{"compound": "bare Cu(111) against SiOCH (modelled by methylated amorphous SiO₂ with 2.8 Si-CH₃ and 1.4 OH per nm²)", "system": "initial uptake of bis(ethylcyclopentadienyl)ruthenium after the inhibitor (dimethylamino)trimethylsilane (100 Pa; a layer with a one-molecule gap in each cell wherever it stays, which leaves SiOCH with none), precursor supplied at 10 Pa", "method": "transition-state theory on r2SCAN+rVV10 (no better than guessing on published processes)", "remark": "this method missed its lab check on sticking probabilities; first steps on ideal surfaces, not a film's selectivity; one patch of a glass that a learned potential made; the limits are for a further step that takes 1 s or no time; the slab may have a lower form; this approach missed its lab check on selectivity; uptake on Cu(111) may be too high; uptake on SiOCH may be too high", "lower bound on log10 of the ratio of uptake rates, Cu(111) to SiOCH, at 150 °C": 16.4, "maximum log10 ratio of uptake rates, Cu(111) over SiOCH, at 150 °C (upper bound)": 22.8}